DFT results

compound & case & functional & remark & smallest principal component of the static permittivity tensor & median eigenvalue of the static permittivity tensor ε_s & static relative permittivity ε_r (maximum principal value) \\
\hline
perovskite SrTiO₃:Zn,Nb (1 Zn_Ti + 2 Nb_Ti per 8 f.u.) & most stable configuration found, fully relaxed, P4 symmetry, pseudocubic a ≤ b ≤ c, clamped single-domain values at 0 K & LDA & the same calculation in r2SCAN+rVV10 missed its lab check; a very soft mode makes the permittivity uncertain along one axis; functionals give different space groups; the cell is polar, so this may be a frozen ferroelectric's response; omits the quantum motion that keeps real SrTiO3 non-polar & 73.8 & 361 & 361 \\
rutile TiO2 with 5 Zr for Ti in 8 formula units & one quasi-random cell, stress-free, space group Imm2, the ideal rutile cell's axes a ≤ b, single domain at 0 K and fixed strain & LDA & the same calculation in r2SCAN+rVV10 missed its lab check; the cell is polar, so this may be a frozen ferroelectric's response; undoped rutile TiO2 comes out much too soft & 38.7 & 52.7 & 54.3 \\
rutile-structured TiO₂ with Ti-site Si substitution (1 in 8 f.u.) & monodomain P1 phase at 0 K, epitaxially strained in the (101) plane to match MoO₂, ideal rutile parent axes, fixed-strain conditions & PBEsol & the same calculation in r2SCAN+rVV10 missed its lab check; the cell is polar, so this may be a frozen ferroelectric's response; undoped rutile TiO2 comes out much too soft & 54.7 & 81.8 & 110 \\
Y-doped rutile TiO₂ with 2 Y replacing Ti and 1 O vacancy per 8 formula units & (101) layer lattice-matched by strain to RuO₂, lowest in energy of the arrangements tried, space group P1, parent rutile cell axes, single domain under constant strain at 0 K & PBEsol & the same calculation in r2SCAN+rVV10 missed its lab check; the rutile cell is partly reconstructed; the cell is polar, so this may be a frozen ferroelectric's response; undoped rutile TiO2 comes out much too soft & 20.9 & 35.1 & 67.0 \\